First-principles data

crystal & symmetry & case & method & remark & result \\
\hline
TaCaP$_{2}$ & R$\bar{3}$m & - & r2SCAN+SOC & - & density of states within about 0.2 eV of the Fermi level 0.499 states/eV per atom; mean Fermi velocity 4.525 10⁵ m/s \\
Eu$_{2}$O$_{2}$S & P$\bar{3}$m1 & - & SevenNet-l3i5 (machine-learned potential) & - & volume 18.2 Å³/atom \\
VTiGe & P4/nmm & - & PBEsol+SOC & - & calculated band gap 0.00 eV \\
Ca3Y2LuRh6 & Cmmm & - & PBEsol & - & longitudinal speed of sound in a polycrystal 4.323 km/s; transverse speed of sound in a polycrystal 2.262 km/s; elastic Debye temperature 282.0 K \\
RbNaAl2Si2 & P4mm & - & HSE12s & - & calculated band gap 0.00 eV \\
La2ZnO2 & I4/mmm & - & HSE06 & - & elastic constant C33 84.42 GPa; elastic constant C44 9.18 GPa; Poisson's ratio (Hill average) 0.324; longitudinal speed of sound in a polycrystal 3.969 km/s; transverse speed of sound in a polycrystal 2.025 km/s; elastic Debye temperature 240.8 K \\
Nb & Im$\bar{3}$m & (001) biaxial strain, ε = -2% & EAM (force field) & - & energy relative to the unstrained cell 11.31 meV/atom; mean in-plane stress, positive in tension -5.217 GPa \\
TaNb2Mo3 & Cmmm & - & PBEsol & - & bulk modulus 236 GPa \\
Zr$_{4}$C$_{2}$TeSe & P$\bar{6}$m2 & - & r²SCAN & - & resistivity from phonons at 300 K (in the basal plane) 15.95 μΩ cm; resistivity from phonons at 300 K (along c) 34.55 μΩ cm; electron-phonon coupling constant λ 0.168; electrons' mean free path at 300 K 17.09 nm \\
Mg$_{3}$BeS$_{2}$Se$_{2}$ & R3m & - & SG4 & - & hole mass (harmonic mean over directions) 0.619 m_e \\
M-fergusonite NbLuO$_{4}$ & - & +0.8% uniaxial strain parallel to [100] & HSE06 & - & calculated smallest direct gap 5.330 eV \\
CuNiAl & P4mm & - & AM05 & - & density of states within about 0.2 eV of the Fermi level 0.505 states/eV per atom \\
ZrSe$_{2}$ & R$\bar{3}$m & (0001) biaxial strain, ε = -1.5% & PET-OMat-S+D3(BJ) (machine-learned potential) & - & volume 24.5 Å³/atom \\
Pt$_{2}$NbZn & P4/mmm & at the lattice parameters of MgNbPt$_{2}$ & r²SCAN & - & density of states within about 0.2 eV of the Fermi level 0.374 states/eV per atom \\
GaInLi$_{2}$Te$_{4}$ & I$\bar{4}$ & - & r²SCAN & - & volume 31.7 Å³/atom \\
VAu3Cu2 & P4/mmm & - & PBEsol & not the ground state; doubtful & resistivity times mean free path, ρλ (in the basal plane) 7.723 10⁻¹⁶ Ω m²; resistivity times mean free path, ρλ (along c) 11.81 10⁻¹⁶ Ω m²; Poisson's ratio (Hill average) 0.390; longitudinal speed of sound in a polycrystal 4.004 km/s; transverse speed of sound in a polycrystal 1.702 km/s; elastic Debye temperature 235.3 K \\